Calculated properties

Ta-decorated Σ5 (210)[001] symmetric tilt GB in face-centred cubic Ir, taking the place of iridium atoms, 3.03 solute atoms per square nanometre | r2SCAN + Landauer transport (remark: this method missed its lab check on pure metals' clean boundaries; may not be converged) | specific resistance added to the clean boundary's: 0.216 fΩ m² | specific resistance: 0.672 fΩ m² | mean electron reflection probability: 57.9 % | Landauer conductance per area: 0.8622 ×10¹⁵ S/m²
isolated S⁰–Nb⁰ atom pair, lowest electronic state found, unrestricted calculation | scalar-relativistic r2SCAN | expectation value of S² (0.5 Å apart): 0.75 | expectation value of S² (0.6 Å apart): 0.75 | expectation value of S² (0.7 Å apart): 0.75 | expectation value of S² (0.8 Å apart): 0.76 | expectation value of S² (0.9 Å apart): 0.75 | expectation value of S² (1 Å apart): 0.75
isolated Sc⁰–Fe⁰ atom pair, zero of energy at infinitely separated atoms, lowest electronic state obtained | scalar-relativistic Hartree-Fock (remark: not checked against measurements) | interaction energy (1.8 Å apart): 5.022 eV
clean Rh(111), I atom (in ISi; bonded to Si) of reacted SiI4 (split into ISi (on Rh) and 3 × I (on Rh)), surface coverage 1.01 nm⁻² | r2SCAN+rVV10 (remark: other products may be lower) | bond length I-Si: 2.45 Å | height above the adsorbate-free surface's top heavy atom: 4.1 Å
clean Mo(110), reaction TaCl5 → TaCl4* + Cl* at a full inhibitor layer of aniline (bound by aniline → C6H6N* + ½ H2; 2.6 per nm²), in-plane cell area 1.54 nm² | rev-vdW-DF2//r2SCAN+rVV10 (remark: not checked against measurements; an unconfirmed saddle; the inhibitors move aside, over an unknown barrier) | transition-state energy (relative to the separated reactants): 0.85 eV | activation barrier (from the adsorbed state): 1.72 eV
P21/c Hf0.5Zr0.5O2 with 6.25% of the cations replaced by Si, -2% biaxial strain relative to the polar phase's (001) plane, lowest-energy orientation for this phase, one Hf15Zr15Si2O64 SQS cell | r2SCAN+rVV10 (remark: the monoclinic phase is strongly distorted) | effective coordination number of Si: 4.7 | mean bond length of Si: 1.734 Å | effective coordination number of Hf: 6.4 | mean bond length of Hf: 2.108 Å | effective coordination number of Zr: 6.4 | mean bond length of Zr: 2.119 Å
Si(001)–HfSiO4 interface, model's 2 Si atoms bonded to three Si and one O in the Si in a stack | PBEsol on HSE06 geometries (remark: atoms' shifts narrowly missed their lab check; one small model of the interface; the frozen core made Si's shifts 12% too large in test molecules) | mean initial-state Si 2p binding-energy shift (relative to the mean line inside the Si): 0.54 eV | lowest initial-state Si 2p binding-energy shift (relative to the mean line inside the Si): 0.47 eV | highest initial-state Si 2p binding-energy shift (relative to the mean line inside the Si): 0.61 eV
amorphous SiO2 film surface with an areal OH density of 4.1/nm², reaction O-H* + RuCpEt(CO)2 → O-Ru(C5H5)(CO)2* + C2H6 (RuCpEt(CO)2 = dicarbonyl(cyclopentadienyl)(ethyl)ruthenium) at a full inhibitor layer of (dimethylamino)trimethylsilane (bound by SiMe3(NMe2) + H* → SiC3H9* + C2H7N; 2.8 per nm²), less one molecule per cell,, in-plane cell area 1.45 nm² | r2SCAN+rVV10 (remark: not checked against measurements; one patch of a glass that a learned potential made; the slab has a lower form) | reaction energy (from the separated reactants to the adsorbed products): -0.17 eV | reaction energy (from the separated reactants to the separated products): -0.34 eV
O vacancy with 2 added F atoms near the monoclinic HfO2(001)/amorphous SiO2 interface, within monoclinic HfO2, 0.2 Å away from interface no. 1 | r2SCAN (remark: one site in one model; the defect moves or rebonds away from this site; includes a wider rearrangement of the stack; not checked against measurements) | binding energy (positive if bound) relative to 2 separate atoms of interstitial F 4.7 Å into the amorphous SiO2 (Fermi level at the VBM of monoclinic HfO2): 2.52 eV | binding energy (positive if bound) relative to 2 separate atoms of interstitial F 4.7 Å into the amorphous SiO2 (Fermi level at mid-gap of monoclinic HfO2): 3.96 eV
Ti5Si3(0001) slab with one N atom substituted at the Si site 5.1 Å below its Si/Ti-terminated surface | RPBE on rescaled rev-vdW-DF2 geometries (remark: the same calculation in rev-vdW-DF2 missed its lab check on pure metals) | substitution energy (N taken from gaseous NH3 minus 3/2 H2, Si returned to solid Si): 2.34 eV
cubic BAs, substitutional germanium on the arsenic site, -1 charge state, 1 × 10²⁰ defects per cm³, excluding phonon scattering by free carriers | PBEsol (partly with r2SCAN force constants) + T-matrix and Boltzmann transport (remark: the same calculation in r2SCAN missed its lab check on dopants that give free carriers; the change in the bonds probably reaches beyond the atoms calculated) | lattice thermal conductivity at 200 K: 1090 W/(m K) | lattice thermal conductivity at 400 K: 565 W/(m K) | lattice thermal conductivity at 600 K: 329 W/(m K)
SiO2 on Si0.5Ge0.5(001) strained to Si, Si atom (bonded to 2 O at 1.64 to 1.65 Å and 2 Si at 2.31 to 2.33 Å; 0.9 Å into the Si0.5Ge0.5 from the interface) in a stack | HSE06 (remark: one small model of the interface; the alloy is an ordered stand-in) | intrinsic-atomic-orbital (IAO) charge of Si (ground state): 1.02 e
interstitial H near the interface of amorphous HfO2 on amorphous In2O3, 6.8 Å into the amorphous In2O3 from interface 2, bonded to 1 O at charge +1, bonded to 2 In at charge -1 | HSE06 (remark: one site in one model; one charge is only metastable; its depth differs with its charge; this method missed its lab check; includes rebonding) | mass-weighted displacement ΔQ between the charge states (+1/-1): 14.8 amu^½ Å
(N2)_i in amorphous In–Ga–Zn–O (In:Ga:Zn = 3:1:1), at a void-edge site hosting molecular N2 at q = 0, neither N coordinated to a metal, EF = EC, N2 gas reference | HSE06 (remark: a learned potential made the glass; not checked against measurements; without dispersion; one site in one model) | formation energy (charge 0): 1.04 eV
3C-SiC in F-43m, Ge migration by the vacancy mechanism, path: the lowest for long-range travel, on Si's site, paired with a vacancy of Si, charge 0 | r2SCAN (remark: a rival form or path lies close; not checked against measurements) | migration barrier at a hydrostatic volume change of -1.5%: 4.921 eV | migration barrier at a hydrostatic volume change of +1.5%: 4.464 eV | migration barrier at -2% biaxial strain in the (001) plane in the most favourable orientation: 4.696 eV | migration barrier at +2% biaxial strain in the (001) plane in the most favourable orientation: 4.060 eV | migration barrier at -1% strain under uniaxial stress along [110] in the most favourable orientation: 4.782 eV | migration barrier at +1% strain under uniaxial stress along [110] in the most favourable orientation: 4.598 eV
free-standing Hf0.5Zr0.5O2 slab (parent phase: polar orthorhombic Pca21, orientation: (001), cation layers: 6), polar axis c, Hf and Zr in alternate planes, 1×2 cell, with 2 × (OH⁻ added on the positive face and H⁺ added on the negative face), doped with 1 Sr for Hf and 1 O vacancy per 53 Å² cell, dopants in the middle layers | r2SCAN+rVV10 (remark: not checked against measurements; the doped film is only metastable) | solution energy (taking up rock-salt SrO and giving off monoclinic HfO2): 0.116 eV per Sr
wurtzite GaN containing 8.33 at.% iron relative to total cations, σ = 0, single SQS configuration, Ga44Fe4N48 | r2SCAN+rVV10 (remark: not checked against measurements) | static permittivity perpendicular to c (at fixed strain): 10.03 | static permittivity along c (at fixed strain): 11.11
sinoite (Si2N2O), interstitial hydrogen adjacent to interstitial hydrogen, charge +1, spin 1/2, about C1 symmetry, nucleus: N with 3 Si at 1.72 to 1.73 Å, 2.46 Å from the atom with the most spin | HSE06 (remark: this charge is never the stable one) | principal ¹⁴N hyperfine value (smallest in size): 4.98 MHz | principal ¹⁴N hyperfine value (middle in size): 5.01 MHz | principal ¹⁴N hyperfine value (largest in size): 13.5 MHz | core-polarization part of the isotropic ¹⁴N hyperfine coupling: -2.55 MHz
amorphous Si3N4 with 4.3 NH2 and 4.3 NH per nm², reaction N-H* + Si3H8 → N-SiH2(SiH3)* + SiH4, 1.16 nm² cell, gas at 10 Pa | transition-state theory on rev-vdW-DF2//r2SCAN+rVV10 (remark: this method missed its lab check on sticking probabilities; its edge-sharing tetrahedra may be unusually reactive; one patch of a glass that a learned potential made; other bonds change too; the saddle may be that of another motion; the slab has a lower form) | Arrhenius activation energy of the reaction from the adsorbed state (250 °C): 1.09 eV | log10 of the rate constant of the reaction from the adsorbed state in s⁻¹ (250 °C): 2.0 | log10 of the reverse rate constant in s⁻¹ (250 °C): -3.8 | log10 of the reaction probability per collision (250 °C): -11.0
gas-phase reaction Fe(C6H6)(chd) → Fe(chd) + C6H6, chd: 1,3-cyclohexadiene | ωB97M(2)//PBE0-D3(BJ) (remark: not checked against measurements; far from the other functionals) | bond dissociation enthalpy at 298 K: 502.7 kJ/mol
amorphous indium gallium oxide with an atomic In:Ga ratio of 1:5, Ga atom (bonded to 5 O at 1.84 to 2.28 Å), pristine, quenched model 2 | LAK on r2SCAN geometries (remark: such values missed their lab check; a learned potential made the glass) | quadrupole coupling C_Q of ⁷¹Ga: 19.7 MHz
5-layer stack of WSe2 in AbA BaB CbC BcB CbC stacking, stacking sequence read from the bottom up, capital letters denote anions | rev-vdW-DF2 (remark: not checked against measurements) | lattice constant (fixed at the lone layer's): 3.299 Å | interlayer binding energy (per interface): 22.95 meV/Å² | electrostatic potential step (vacuum above minus below): 53.2 mV | out-of-plane 2D polarization (positive upward): 0.471 pC/m
SrRuO3/t-BaTiO3 (P4mm)/SrRuO3 (001) junction with RuO2-terminated electrodes at zero bias (short circuit), 17 cation planes thick, ending in BaO, cubic perovskite SrRuO3 strained to fit the film, abrupt single-domain model, planes counted from the interface that the polarization points away from | r2SCAN+rVV10 (remark: not checked against measurements) | density of states at the Fermi level in cation plane 13: 2.1e-05 per eV per cation | density of states at the Fermi level in cation plane 14: 0.0031 per eV per cation | density of states at the Fermi level in cation plane 15: 0.00087 per eV per cation | density of states at the Fermi level in cation plane 16: 0.050 per eV per cation | density of states at the Fermi level in cation plane 17: 0.025 per eV per cation
one Ir atom on free-standing pristine monolayer h-BN, where it lands, in a periodic sheet of 72 atoms | HSE06+rVV10 on r2SCAN+rVV10 geometries | highest filled level relative to the vacuum (on the atom's side): -5.04 eV | lowest empty level relative to the vacuum (on the atom's side): -2.67 eV